DFT results

perovskite BaTiO3, (001) film at -2% biaxial strain, space group P4mm, pseudocubic axes a ≤ b | PBEsol (remark: not checked against measurements) | average polar displacement of Ti along a: 0.000 angstrom | polar displacement parallel to b averaged over titanium sites: 0.000 angstrom | average Ti polar off-centering along c: 0.192 angstrom
rutile TiO2 with 4 Ge for Ti in 8 formula units, one quasi-random cell, stress-free, space group Cm, the ideal rutile cell's axes a ≤ b | r²SCAN+rVV10 (remark: not checked against measurements; undoped rutile TiO2 comes out much too soft; includes local shifts around the defects) | average polar displacement of Ti along a: 0.019 angstrom | polar displacement parallel to b averaged over titanium sites: 0.019 angstrom | average Ti polar off-centering along c: 0.002 angstrom
perovskite CaTiO3:Sc,Ta (1 Sc_Ti + 1 Ta_Ti per 8 f.u.), lowest arrangement found, stress-free, space group P1, pseudocubic axes a ≤ b ≤ c | r²SCAN+rVV10 (remark: not checked against measurements; includes local shifts around the defects) | average polar displacement of Ti along a: 0.019 angstrom | polar displacement parallel to b averaged over titanium sites: 0.028 angstrom | average Ti polar off-centering along c: 0.056 angstrom
Zn-doped, O-deficient anatase TiO2 (1 Zn_Ti + 1 V_O in 12 f.u.), lowest arrangement found, stress-free, space group Cm, the ideal anatase cell's axes a ≤ b | LDA (remark: not checked against measurements; an anion lies between two sites, so this means little; includes local shifts around the defects) | average polar displacement of Ti along a: 0.000 angstrom | polar displacement parallel to b averaged over titanium sites: 0.011 angstrom | average Ti polar off-centering along c: 0.017 angstrom | point-charge polarization with formal ionic charges: 4.9 μC/cm2